Formula  Space group  Case  Theory  Remark  Result  expt.
Te2O2I7F  P1  -  rVV10  -  elastic Debye temperature 95.55 K  -
Ba2CuAgGe6  Amm2  -  PBEsol  without LO-TO splitting  highest zone-center phonon 209 cm⁻¹  -
B2 CoGa  Pm-3m  -  r2SCAN  -  lattice constant a 2.844 Å; density 9.287 g/cm³; mean distance to the nearest neighbour 2.463 Å; shortest distance from Co to its first shell of neighbours 2.463 Å; longest distance from Co to its first shell of neighbours 2.463 Å  a = 2.86 Å (B2)
Zn3SeTe2  P3m1  -  OFR2  -  volume 25.9 Å³ per atom  -
In3AlP2As2  Cm  -  HSE06  -  lattice constant a 13.80 Å; lattice constant b 4.160 Å; lattice constant c 7.230 Å; density 4.739 g/cm³; mean distance to the nearest neighbour 2.494 Å; β of the conventional cell 100.1 °  -
GaSc4N5  Imm2  -  PBEsol  -  formation energy -1.44 eV per atom  -
Cu2SiSe3  Imm2  external pressure of 2 GPa  r2SCAN  -  density of states within about 0.2 eV of the Fermi level 0.066 states/eV per atom  -
Zr3SnO8  Immm  -  r2SCAN  -  transverse speed of sound in a polycrystal 4.176 km/s; elastic Debye temperature 594.7 K  -
Ba2SnO4  Pbam  -  HSE12  -  lowest optical phonon at the zone centre (negative if imaginary) 68.49 cm⁻¹  -
MnCo2Zn4  R-3m  -  r2SCAN  -  magnetic moment 0.88 μB per atom  -
La3Y3InGa2Ge3  C2  -  r2SCAN+SOC  -  density of states within about 0.4 eV of the Fermi level 0.672 states/eV per atom; energy of mixing from LaYGaGe and LaYInGe in the Amm2 structure 5.407 meV/atom  -
Rb2WOCl5  I4mm  uniaxially strained by -0.75% along [001]  PET-OMat-S (machine-learned potential)  -  lowest optical phonon at the zone centre (negative if imaginary) -33.32 cm⁻¹  -